r²SCAN+rVV10 run on Br4 Cu1 I1 Mg2 (space group P21/m) finished: density-of-states mass of the electrons = 0.33 mₑ, electron mass in the lightest direction = 0.32 mₑ, electron mass in the heaviest direction = 0.39 mₑ, electrons' distance to the next band at their edge = 1.09 eV, density-of-states mass of the holes = 2.16 mₑ, hole mass in the lightest direction = 0.37 mₑ
r2SCAN meta-GGA run on Li1 Na1 S2 Zn1 (space group P3m1) finished: density-of-states mass of the electrons = 0.25 mₑ, electron mass in the lightest direction = 0.21 mₑ, electron mass in the heaviest direction = 0.37 mₑ, electrons' distance to the next band at their edge = 3.06 eV, density-of-states mass of the holes = 3.22 mₑ, hole mass in the lightest direction = 1.27 mₑ
r²SCAN+rVV10 run on BaCd2As2 (space group P63/mmc) finished: density-of-states mass of the electrons = 0.13 mₑ, electron mass in the lightest direction = 0.11 mₑ, electron mass in the heaviest direction = 0.14 mₑ, electrons' distance to the next band at their edge = 0.04 eV, density-of-states mass of the holes = 0.32 mₑ, hole mass in the lightest direction = 0.06 mₑ
r2SCAN meta-GGA run on orthorhombic Bi2SiO5 (space group Cmc21) finished: density-of-states mass of the electrons = 0.68 mₑ, electron mass in the lightest direction = 0.37 mₑ, electron mass in the heaviest direction = 3.33 mₑ, electrons' distance to the next band at their edge = 1.08 eV, density-of-states mass of the holes = 2.12 mₑ, hole mass in the lightest direction = 0.74 mₑ
r²SCAN+rVV10 run on CsSn2I5 (space group I4/mcm) finished: density-of-states mass of the electrons = 0.89 mₑ, electron mass in the lightest direction = 0.21 mₑ, electrons' distance to the next band at their edge = 0.77 eV, density-of-states mass of the holes = 3.97 mₑ, hole mass in the lightest direction = 1.25 mₑ, hole mass in the heaviest direction = 3.62 mₑ
r²SCAN+rVV10 run on GeSiCl (space group P-3m1) finished: density-of-states mass of the electrons = 3.27 mₑ, electron mass in the lightest direction = 0.22 mₑ, electron mass in the heaviest direction = 32.19 mₑ, electrons' distance to the next band at their edge = 0.45 eV, density-of-states mass of the holes = 1.38 mₑ, hole mass in the lightest direction = 0.37 mₑ
r²SCAN+rVV10 run on Ge3 Mn1 Te4 (space group R3m) finished: density-of-states mass of the electrons = 0.92 mₑ, electron mass in the lightest direction = 0.23 mₑ, electron mass in the heaviest direction = 0.26 mₑ, electrons' distance to the next band at their edge = 0.57 eV, density-of-states mass of the holes = 0.33 mₑ, hole mass in the lightest direction = 0.15 mₑ
r2SCAN meta-GGA run on PbCuAsO4 (space group P-1) finished: density-of-states mass of the electrons = 0.82 mₑ, electron mass in the lightest direction = 0.57 mₑ, electron mass in the heaviest direction = 1.42 mₑ, electrons' distance to the next band at their edge = 1.16 eV, density-of-states mass of the holes = 12.07 mₑ, hole mass in the lightest direction = 6.08 mₑ
r2SCAN meta-GGA run on Al1 As1 S4 (space group I-4) finished: density-of-states mass of the electrons = 0.66 mₑ, electron mass in the lightest direction in r2SCAN = 0.54 mₑ, electron mass in the heaviest direction = 0.78 mₑ, electrons' distance to the next band at their edge = 1.93 eV, density-of-states mass of the holes = 5.13 mₑ, hole mass in the lightest direction = 1.60 mₑ
r2SCAN meta-GGA run on Ag3 I3 P16 (space group Pmn21) finished: density-of-states mass of the electrons = 0.36 mₑ, electron mass in the lightest direction = 0.14 mₑ, electron mass in the heaviest direction = 0.92 mₑ, electrons' distance to the next band at their edge = 0.42 eV, density-of-states mass of the holes = 1.06 mₑ, hole mass in the lightest direction = 0.13 mₑ
r²SCAN+D4 run on 2H-CdI2 (space group P-3m1) finished: density-of-states mass of the electrons = 2.06 mₑ, electrons' least distance to the next band, among the states near their edge = 2.60 eV, electron mass in the lightest direction = 0.44 mₑ, electron mass in the heaviest direction = 1.29 mₑ, electrons' distance to the next band at their edge = 2.81 eV, density-of-states mass of the holes = 5.24 mₑ
r²SCAN+rVV10 run on Ba1 Pb3 S4 (space group I4/mmm) finished: density-of-states mass of the electrons = 0.40 mₑ, electron mass in the lightest direction = 0.16 mₑ, electron mass in the heaviest direction = 0.77 mₑ, electrons' distance to the next band at their edge = 0.19 eV, density-of-states mass of the holes = 0.30 mₑ, hole mass in the lightest direction = 0.20 mₑ
r2SCAN meta-GGA run on B1 S3 Tl3 (space group P21/m) finished: density-of-states mass of the electrons = 0.69 mₑ, electron mass in the lightest direction = 0.23 mₑ, electron mass in the heaviest direction = 1.18 mₑ, electrons' distance to the next band at their edge = 0.94 eV, density-of-states mass of the holes = 1.18 mₑ, hole mass in the lightest direction = 0.44 mₑ
r²SCAN+rVV10 run on Sr2ZnO2Cl2 (space group I4/mmm) finished: density-of-states mass of the electrons = 0.45 mₑ, electron mass in the lightest direction = 0.34 mₑ, electron mass in the heaviest direction = 0.96 mₑ, electrons' distance to the next band at their edge = 1.23 eV, density-of-states mass of the holes = 1.96 mₑ, hole mass in the lightest direction = 0.49 mₑ
r²SCAN+rVV10 run on Mn1 P1 Se3 (space group R-3) finished: density-of-states mass of the electrons = 4.21 mₑ, electron mass in the lightest direction = 0.73 mₑ, electrons' distance to the next band at their edge = 0.41 eV, density-of-states mass of the holes = 7.34 mₑ, hole mass in the lightest direction = 1.89 mₑ, hole mass in the heaviest direction = 3.86 mₑ
r2SCAN meta-GGA run on Cr3 Ga1 S6 (space group R3) finished: density-of-states mass of the electrons = 2.69 mₑ, electron mass in the lightest direction = 1.26 mₑ, electron mass in the heaviest direction = 1.27 mₑ, electrons' distance to the next band at their edge = 0.43 eV, density-of-states mass of the holes = 0.68 mₑ, hole mass in the lightest direction = 0.86 mₑ
r²SCAN+rVV10 run on C1 I2 Lu2 (space group P-3m1) finished: density-of-states mass of the electrons = 1.70 mₑ, electron mass in the lightest direction = 0.32 mₑ, electron mass in the heaviest direction = 3.26 mₑ, electrons' distance to the next band at their edge = 3.44 eV, density-of-states mass of the holes = 1.26 mₑ, hole mass in the lightest direction = 0.45 mₑ
r2SCAN meta-GGA run on CsSnI3 (space group Pmmm) finished: density-of-states mass of the electrons = 1.297 mₑ, electron mass in the lightest direction = 0.062 mₑ, electron mass in the heaviest direction = 14.54 mₑ, electrons' distance to the next band at their edge = 0.88 eV, density-of-states mass of the holes = 0.688 mₑ, hole mass in the lightest direction = 0.125 mₑ
r²SCAN+U run on Cd1 Ni1 O2 (space group Fd-3m) finished: density-of-states mass of the electrons = 0.22 mₑ, electrons' least distance to the next band, among the states near their edge = 1.95 eV, electron mass in the lightest direction = 0.23 mₑ, electron mass in the heaviest direction = 0.23 mₑ, electrons' distance to the next band at their edge = 2.11 eV, density-of-states mass of the holes = 4.96 mₑ
r²SCAN+rVV10 run on H1 I1 Si2 (space group P3m1) finished: density-of-states mass of the electrons = 2.47 mₑ, electron mass in the lightest direction = 0.23 mₑ, electron mass in the heaviest direction = 3.35 mₑ, electrons' distance to the next band at their edge = 1.00 eV, density-of-states mass of the holes = 1.90 mₑ, hole mass in the lightest direction = 0.73 mₑ
r²SCAN+rVV10 run on hexagonal ZnIn2S4 (space group P3m1) finished: density-of-states mass of the electrons = 0.17 mₑ, electron mass in the lightest direction = 0.16 mₑ, electron mass in the heaviest direction = 0.19 mₑ, electrons' distance to the next band at their edge = 1.56 eV, density-of-states mass of the holes = 2.38 mₑ, hole mass in the lightest direction = 0.54 mₑ
r²SCAN+rVV10 run on As2 Ca1 Mn2 (space group P-3m1) finished: density-of-states mass of the electrons = 2.98 mₑ, electron mass in the lightest direction = 0.98 mₑ, electron mass in the heaviest direction = 1.10 mₑ, electrons' distance to the next band at their edge = 1.05 eV, density-of-states mass of the holes = 0.87 mₑ, hole mass in the lightest direction = 0.34 mₑ
r2SCAN meta-GGA run on tetragonal rutile SnO2 finished: density-of-states mass of the electrons = 0.22 mₑ, electron mass in the lightest direction = 0.20 mₑ, electron mass in the heaviest direction = 0.24 mₑ, electrons' distance to the next band at their edge = 5.00 eV, density-of-states mass of the holes = 1.52 mₑ, hole mass in the lightest direction = 1.45 mₑ [experiment: electron mass 0.24 m_e (rutile)]
r²SCAN+rVV10 run on Rb2BiInBr6 (space group I4/m) finished: density-of-states mass of the electrons = 0.52 mₑ, electron mass in the lightest direction = 0.08 mₑ, electron mass in the heaviest direction = 1.46 mₑ, electrons' distance to the next band at their edge = 0.39 eV, density-of-states mass of the holes = 0.17 mₑ, hole mass in the lightest direction = 0.11 mₑ